| formula | space group | case | method | remark | energy of substitution [eV] |
|---|---|---|---|---|---|
| In3Ga5P2As6 | P1 | Zn substituting for In (site 3 of 3), 1 in 6 | r2SCAN+D3(BJ)-ATM | - | 0.4 |
| La2Cu3AuAs4 | C222 | P substituting for As (site 3 of 3), 1 in 12 | DFT-PBEsol | - | -0.2 |
| intermetallic BaHg2 | Imma | zinc substituting for mercury, site fraction 1/16 | hybrid DFT (HSE06) | - | 0.5 |
| hafnium germanide (Hf5Ge3) | P63/mcm | lead substituting for hafnium (8-fold site), site fraction 1/20 | MS1 | doubtful: it includes the strain energy of another functional's geometry | 3.2 |
| Sr3CaAg4 | P4/mmm | In substituting for Ag, 1 in 16 | PET-OMat-S (machine-learned potential) | - | -0.3 |
| MgPd7As2Te2 | I4/mmm | selenium substituting for tellurium, site fraction 1/4 | optB88-vdW | doubtful: it includes the strain energy of another functional's geometry | 0.3 |
| intermetallic Ni4CuIn | F-43m | zinc substituting for nickel, site fraction 1/16 | DFT-PBEsol | not the ground state; doubtful | -0.2 |
| intermetallic CaY2Al9 | R-3m | strontium substituting for yttrium, site fraction 1/8 | r2SCAN+SOC | - | 1.2 |
| Pb7S2Se3Te2 | P-1 | bromine substituting for selenium (site 1 of 2), site fraction 1/6 | DFT (LDA) | - | -0.4 |
| lanthanum bismuth selenide (La6BiSe5) | C2/m | sulfur substituting for selenium (site 1 of 3), site fraction 1/15 | DFT (LDA) | doubtful: it includes the strain energy of another functional's geometry | -0.5 |
| Nb2Mo2S3Se5 | Cm | arsenic substituting for selenium (site 1 of 5), site fraction 1/15 | PET-MAD-S 1.6 (machine-learned potential) | doubtful: it includes the strain energy of another functional's geometry | 1.1 |
| zinc vanadium oxide (Zn3V2O8) | Cmce | rhenium substituting for vanadium, site fraction 1/4 | BEEF-vdW | doubtful: it includes the strain energy of another functional's geometry | 4.9 |
| Ta4Nb4AsP7 | Cm | Hf substituting for Ta (site 2 of 4), 1 in 8 | DFT-PBEsol | - | -0.3 |
| barium selenide (BaSe3) | Cmcm | phosphorus substituting for selenium (5-fold site), site fraction 1/24 | TM | doubtful: it includes the strain energy of another functional's geometry | 1.7 |
| PdAl4Si | R-3m | Ga substituting for Al (4-fold site), 1 in 16 | DFT (LDA) | doubtful: it includes the strain energy of another functional's geometry | 0.1 |
| V3W3Mo | P-1 | Re substituting for Mo, 1 in 4 | DFT-PBEsol | - | -0.5 |